Simulation summary

We ran HSE06 on triclinic CdMgZn3O5 in P1 (remark: doubtful: it includes the strain energy of another functional's geometry) and found that its energy of mixing from CdZn4O5 and CdMg4O5 in the I-4 structure is -4.170 meV/atom.